Relaxed structures from a DFT study of these cases:
- Mo(C6H6)2 adsorbed on bare cubic TaN(100), distorted
- the reaction Mo(C6H6)2 → Mo(C6H6)* + C6H6* on bare cubic TaN(100), distorted
- the reaction Mo(C6H6)2 → C12H11Mo* + H* (by C-H scission, on the surface's metal atoms) on bare cubic TaN(100), distorted

They can include metastable forms and reference structures, such as a clean host or a free molecule. Learned potentials proposed many of the starting structures, and made any amorphous part.

A slab (C12H12MoN48Ta48), relaxed in r2SCAN+rVV10 with the first 32 atoms held:
121
Lattice="12.4087 0 0 0 12.4087 0 0 0 25" pbc="T T F"
N 0 0 6
N 3.102 0 6
N 6.204 0 6
N 9.306 0 6
Ta 1.551 1.551 6
Ta 4.653 1.551 6
Ta 7.755 1.551 6
Ta 10.858 1.551 6
N 0 3.102 6
N 3.102 3.102 6
N 6.204 3.102 6
N 9.306 3.102 6
Ta 1.551 4.653 6
Ta 4.653 4.653 6
Ta 7.755 4.653 6
Ta 10.858 4.653 6
N 0 6.204 6
N 3.102 6.204 6
N 6.204 6.204 6
N 9.306 6.204 6
Ta 1.551 7.755 6
Ta 4.653 7.755 6
Ta 7.755 7.755 6
Ta 10.858 7.755 6
N 0 9.306 6
N 3.102 9.306 6
N 6.204 9.306 6
N 9.306 9.306 6
Ta 1.551 10.858 6
Ta 4.653 10.858 6
Ta 7.755 10.858 6
Ta 10.858 10.858 6
Ta 2.928 0.015 8.142
Ta 9.154 0.017 8.142
N 4.638 1.383 8.119
N 10.879 1.391 8.092
N 7.762 1.731 8.108
N 1.58 1.754 8.126
Ta 3.311 3.111 8.137
Ta 9.492 3.106 8.074
N 1.574 4.46 8.12
N 7.773 4.495 8.103
N 4.64 4.844 8.114
N 10.881 4.824 8.103
Ta 2.932 6.195 8.134
Ta 9.151 6.206 8.133
N 4.646 7.576 8.119
N 1.591 7.943 8.121
Ta 3.322 9.312 8.122
Ta 9.478 9.308 8.127
N 1.586 10.675 8.116
N 10.867 11.034 8.148
N 4.639 11.051 8.116
Ta 0.137 0.014 8.243
Ta 6.087 3.118 8.202
N 10.869 7.583 8.153
N 7.775 7.921 8.155
Ta 6.092 9.316 8.188
Ta 12.278 9.304 8.246
N 7.786 10.702 8.158
Ta 6.322 0.015 8.256
Ta 12.274 3.1 8.297
Ta 0.142 6.198 8.252
Ta 6.329 6.191 8.278
Ta 1.499 1.496 10.212
Ta 4.77 1.464 10.22
N 9.271 3.092 10.176
Ta 1.498 4.708 10.211
Ta 4.753 4.716 10.215
Ta 1.504 7.722 10.215
Ta 4.754 7.7 10.214
N 9.26 9.3 10.207
Ta 1.515 10.882 10.209
Ta 4.758 10.92 10.214
N 9.343 0.001 10.31
Ta 7.714 1.478 10.277
N 3.157 3.098 10.328
Ta 10.92 4.536 10.305
Ta 7.702 4.699 10.338
N 9.337 6.194 10.293
Ta 7.66 7.641 10.314
Ta 10.997 7.82 10.335
N 3.163 9.305 10.344
Ta 10.997 10.777 10.332
Ta 7.649 10.954 10.32
Ta 10.933 1.633 10.358
N 3.098 -0.001 10.459
N 6.178 3.093 10.48
N 3.093 6.205 10.455
N 6.197 9.304 10.489
N 0.172 3.099 10.611
N 12.375 6.2 10.64
N 0.164 9.304 10.634
N 12.386 12.394 10.627
N 6.176 6.199 10.804
N 6.194 0 10.851
Mo 9.317 9.306 12.174
C 10.37 2.059 12.53
C 8.286 4.202 12.521
C 10.686 3.495 12.735
C 9.738 4.482 12.696
C 8.922 1.786 12.751
C 7.979 2.774 12.774
H 10.029 5.501 12.935
H 8.631 0.778 13.036
H 11.699 3.754 13.03
H 11.004 1.409 13.143
H 6.963 2.52 13.064
H 7.666 4.866 13.132
H 11.87 9.817 13.731
C 10.817 9.605 13.848
H 11.09 7.454 13.905
C 10.371 8.263 13.943
C 9.875 10.676 13.917
H 10.221 11.699 13.866
H 8.639 6.959 14.027
C 8.988 7.982 14.009
C 8.498 10.393 14.05
H 6.986 8.839 14.083
C 8.045 9.053 14.056
H 7.778 11.2 14.078

A slab (C12H12MoN48Ta48), relaxed in r2SCAN+rVV10 with the first 32 atoms held:
121
Lattice="12.4087 0 0 0 12.4087 0 0 0 25" pbc="T T F"
N 0 0 6
N 3.102 0 6
N 6.204 0 6
N 9.306 0 6
Ta 1.551 1.551 6
Ta 4.653 1.551 6
Ta 7.755 1.551 6
Ta 10.858 1.551 6
N 0 3.102 6
N 3.102 3.102 6
N 6.204 3.102 6
N 9.306 3.102 6
Ta 1.551 4.653 6
Ta 4.653 4.653 6
Ta 7.755 4.653 6
Ta 10.858 4.653 6
N 0 6.204 6
N 3.102 6.204 6
N 6.204 6.204 6
N 9.306 6.204 6
Ta 1.551 7.755 6
Ta 4.653 7.755 6
Ta 7.755 7.755 6
Ta 10.858 7.755 6
N 0 9.306 6
N 3.102 9.306 6
N 6.204 9.306 6
N 9.306 9.306 6
Ta 1.551 10.858 6
Ta 4.653 10.858 6
Ta 7.755 10.858 6
Ta 10.858 10.858 6
Ta 2.999 0.04 8.119
N 10.9 1.34 8.096
N 1.519 1.716 8.104
N 7.717 1.744 8.052
Ta 3.253 3.067 8.119
Ta 5.991 3.111 8.143
Ta 9.475 3.06 8.137
N 7.762 4.445 8.071
N 1.541 4.477 8.127
N 4.6 4.847 8.085
N 10.794 4.804 8.108
Ta 2.915 6.213 8.119
N 10.789 7.564 8.105
N 1.549 7.938 8.129
N 7.816 7.934 8.114
Ta 3.254 9.318 8.13
N 1.57 10.699 8.136
N 7.806 10.684 8.112
N 4.665 11.017 8.134
N 10.881 11.068 8.095
Ta 9.147 0.018 8.163
N 4.689 1.397 8.221
Ta 12.258 3.09 8.223
Ta 0.076 6.198 8.211
Ta 6.324 6.197 8.224
Ta 9.102 6.186 8.182
N 4.624 7.58 8.156
Ta 6.12 9.294 8.228
Ta 9.505 9.318 8.152
Ta 12.253 9.301 8.164
Ta 6.353 12.404 8.19
Ta 0.208 12.392 8.331
Ta 7.76 1.447 10.151
Ta 10.893 1.608 10.194
N 2.984 3.131 10.233
Ta 4.693 4.473 10.216
Ta 7.763 4.746 10.173
Ta 10.956 4.724 10.223
Ta 1.404 4.78 10.235
Ta 1.402 7.631 10.234
Ta 10.938 7.636 10.218
Ta 7.642 7.818 10.241
Ta 7.651 10.729 10.224
Ta 10.854 10.835 10.184
N 6.347 3.082 10.307
Ta 4.783 7.838 10.258
N 3.108 9.277 10.35
Ta 4.785 10.714 10.27
N 3.235 12.397 10.277
Ta 1.505 1.497 10.375
N 9.333 3.125 10.418
N 3.068 6.196 10.365
N 9.33 9.266 10.424
Ta 1.504 10.963 10.404
N 9.285 6.23 10.477
N 12.399 9.289 10.451
N 6.224 12.383 10.451
N 9.276 12.351 10.453
N 12.225 0.008 10.593
N 0.016 3.099 10.57
N 6.155 6.162 10.567
Ta 4.724 1.647 10.728
N 12.375 6.209 10.951
N 6.237 9.272 10.959
H 0.794 10.338 12.161
Mo 2.832 0.208 12.332
C 4.621 2.964 12.572
C 5.615 1.911 12.713
H 4.957 4.01 12.654
C 1.529 10.878 12.828
H 6.663 2.151 12.871
H 2.504 3.383 12.936
H 2.848 9.15 12.997
C 3.288 2.648 13.089
H 0.107 0.096 13.159
C 5.062 0.641 13.178
H 5.74 12.202 13.159
C 2.371 9.95 13.555
C 0.937 11.962 13.599
C 3.096 1.687 14.098
C 4.011 0.614 14.164
H 2.241 1.746 14.754
C 2.518 10.03 14.914
H 3.945 12.244 14.912
C 1.047 11.939 15.017
H 3.151 9.313 15.423
H 0.492 0.266 15.59
C 1.826 11.017 15.665
H 1.901 11.024 16.745
